| Crystal | Space group | System | Method | Result |
|---|---|---|---|---|
| monoclinic CsPdI3 | C2/m | - | v2-sregTM | hole effective mass (harmonic mean over directions) 1.779 m_0 |
| rhombohedral Te2Se | R3m | (0001) plane strained biaxially by -1.2% | evGW@r2SCAN | calculated smallest direct gap 1.019 eV |